First-principles data

When C on O's site next to interstitial Cu in alpha-quartz SiO2 in P3221 (charge 0, spin 1/2, about C1 symmetry, nucleus: O with 2 Si at 1.60 to 1.63 Å, 2.77 Å from the atom with the most spin) is calculated with r2SCAN on HSE06 geometries, the e²qQ/h for ¹⁷O is -4.78 MHz and the spin-up minus spin-down electron count in the atom's Voronoi cell is 0.026 electrons. We ran DD-PBE0 on HSE06 geometries on Ta_{Hf} in monoclinic HfO₂ (charge 0, spin 1/2, about C1 symmetry, nucleus: O with 2 Hf at 2.04 to 2.14 Å and 1 Ta at 2.05 Å, 2.05 Å from the atom with the most spin) (remark: the sign means little, as η is near 1) and found that its e²qQ/h for ¹⁷O is -1.47 MHz. We ran r2SCAN on HSE06 geometries on Hᵢ–Fᵢ in cubic In₂O₃ (charge +1, spin 1/2, about C1 symmetry, nucleus: O with 4 In at 2.22 to 2.27 Å and 1 O at 2.45 Å, with the most spin) (remark: the defect's images may have set the spin's place) and found that its e²qQ/h for ¹⁷O is -6.80 MHz and its spin-up minus spin-down electron count in the atom's Voronoi cell is 0.373 electrons. When Ti_{Zr} in baddeleyite (ZrO₂) (charge +2, spin 1, about C1 symmetry, nucleus: O with 3 Zr at 2.06 to 2.14 Å, 4.99 Å from the atom with the most spin) is calculated with HSE06 (remark: a lower, rearranged state exists; the sign means little, as η is near 1), the e²qQ/h for ¹⁷O is -0.82 MHz and the electric field gradient asymmetry parameter is 0.97. When Va_{Hf} in hafnon (HfSiO₄) (charge -3, spin 1/2, about Cs symmetry, nucleus: O with 1 Si at 1.61 Å and 2 Hf at 2.13 to 2.30 Å, 2.74 Å from the atom with the most spin, mean of 2 alike) is calculated with HSE06 (remark: this charge is never the stable one; the sign means little, as η is near 1), the e²qQ/h for ¹⁷O is -2.87 MHz and the electric field gradient asymmetry parameter is 0.93. When F_{O} in cubic Y₂O₃ in No. 206 (charge 0, spin 1/2, about C1 symmetry, nucleus: O with 4 Y at 2.21 to 2.29 Å, 2.21 Å from the atom with the most spin) is calculated with r2SCAN on HSE06 geometries (remark: this charge is never the stable one), the e²qQ/h for ¹⁷O is 0.85 MHz and the spin-up minus spin-down electron count in the atom's Voronoi cell is 0.059 electrons. When Cu_{Si} in orthorhombic Si₂N₂O in No. 36 (charge +1, spin 2, about C1 symmetry, nucleus: O with 1 Si at 1.61 Å and 1 Cu at 1.78 Å, 1.78 Å from the atom with the most spin) is calculated with r2SCAN on HSE06 geometries (remark: the sign means little, as η is near 1), the e²qQ/h for ¹⁷O is -3.00 MHz. When Va_{Zn}–Al_{Zn} in wurtzite ZnO (charge 0, spin 1/2, about C1 symmetry, nucleus: O with 3 Zn at 2.00 to 2.01 Å, with the most spin) is calculated with r2SCAN on HSE06 geometries, the e²qQ/h for ¹⁷O is -6.61 MHz and the spin-up minus spin-down electron count in the atom's Voronoi cell is 0.558 electrons. When Va_{N}–O_{N} in beta-Si₃N₄ (charge -1, spin 1/2, on the N site with 3 Si at a mean 1.73 Å and the N site with 3 Si at a mean 1.74 Å, about Cs symmetry, nucleus: O with 2 Si at 1.64 to 1.65 Å, part of the defect, 2.77 Å from the atom with the most spin) is calculated with r2SCAN on HSE06 geometries, the e²qQ/h for ¹⁷O is -5.27 MHz and the spin-up minus spin-down electron count in the atom's Voronoi cell is 0.027 electrons. When Va_{O}–Al_{Ti} in rutile TiO₂ in No. 136 (charge +2, spin 1/2, about C1 symmetry, nucleus: O with 1 Al at 1.92 Å and 2 Ti at 2.18 to 2.20 Å, with the most spin) is calculated with r2SCAN on HSE06 geometries, the e²qQ/h for ¹⁷O is -12.5 MHz and the spin-up minus spin-down electron count in the atom's Voronoi cell is 0.809 electrons. We ran r2SCAN on HSE06 geometries on N on O's site next to a vacancy of O in rutile GeO2 in P42/mnm (charge +2, spin 1/2, about C2v symmetry, nucleus: O with 3 Ge at 1.76 to 1.90 Å, 2.99 Å from the atom with the most spin, mean of 2 alike) and found that its e²qQ/h for ¹⁷O is 7.57 MHz and its spin-up minus spin-down electron count in the atom's Voronoi cell is -0.002 electrons. When interstitial Cu in alpha-Al2O3 in R-3c (charge 0, spin 1/2, about C1 symmetry, nucleus: O with 4 Al at 1.84 to 2.10 Å and 1 Cu at 2.35 Å, 2.1 Å from the atom with the most spin) is calculated with r2SCAN on HSE06 geometries (remark: this charge is never the stable one; the sign means little, as η is near 1), the e²qQ/h for ¹⁷O is 2.39 MHz. We ran r2SCAN on HSE06 geometries on Va_{O} in zircon (ZrSiO₄) (charge -1, spin 1/2, about Cs symmetry, nucleus: O with 1 Si at 1.61 Å and 2 Zr at 2.21 to 2.26 Å, 2.26 Å from the atom with the most spin) (remark: the sign means little, as η is near 1) and found that its e²qQ/h for ¹⁷O is 2.53 MHz. When C on La's site in hexagonal La2O3 in P-3m1 (charge +3, spin 1, about C1 symmetry, nucleus: O with 4 La at 2.34 to 2.43 Å, 6.4 Å from the atom with the most spin) is calculated with r2SCAN on HSE06 geometries (remark: a lower, rearranged state exists; not fully relaxed), the e²qQ/h for ¹⁷O is -0.89 MHz and the spin-up minus spin-down electron count in the atom's Voronoi cell is 0.045 electrons. When Cr on Ga's site in InGaZnO4 in P2/m (Ga and Zn ordered in rows, charge +1, spin 1, about Cs symmetry, nucleus: O with 1 Cr at 1.75 Å and 2 Zn at 2.04 Å, 1.75 Å from the atom with the most spin) is calculated with r2SCAN on HSE06 geometries, the e²qQ/h for ¹⁷O is 5.39 MHz and the spin-up minus spin-down electron count in the atom's Voronoi cell is 0.003 electrons. We ran r2SCAN on HSE06 geometries on Cu on Ga's site in beta-Ga2O3 in C2/m (charge +1, spin 3/2, on the Ga site with 6 O at a mean 2.00 Å, about Cs symmetry, nucleus: O with 3 Ga at 1.88 to 2.10 Å and 1 Cu at 1.94 Å, 1.94 Å from the atom with the most spin) and found that its e²qQ/h for ¹⁷O is 2.76 MHz and its spin-up minus spin-down electron count in the atom's Voronoi cell is 0.199 electrons. We ran r2SCAN on HSE06 geometries on C_{O} in B1 MgO (charge +2, spin 1, about C2v symmetry, nucleus: O with 6 Mg at 2.09 to 2.16 Å, 2.78 Å from the atom with the most spin, mean of 4 alike) (remark: this charge is never the stable one; the sign means little, as η is near 1) and found that its e²qQ/h for ¹⁷O is 0.98 MHz. When La_{Hf} in monoclinic ZrHfO₄ in No. 7 (polar orthorhombic phase, Hf and Zr in alternate (001) planes, charge +2, spin 3/2, about C1 symmetry, nucleus: O with 1 O at 2.08 Å, 2 Hf at 2.19 to 2.26 Å and 2 Zr at 2.22 to 2.34 Å, 6.34 Å from the atom with the most spin) is calculated with r2SCAN on HSE06 geometries (remark: a lower, rearranged state exists; the defect's images may have set the spin's place), the e²qQ/h for ¹⁷O is -5.89 MHz and the spin-up minus spin-down electron count in the atom's Voronoi cell is 0.383 electrons.